Calculated properties

Randomly placed La vacancies in LaSi2 [I41/amd] (6.2 per 100 lattice sites, or 19% of the La sites) was studied in GGA-PBEsol (remark: from only two cells), where its typical La–La NN distance equals 4.00 Å, its typical shortest La–Si distance for each La atom equals 3.08 Å and its typical Si–Si NN distance equals 2.32 Å.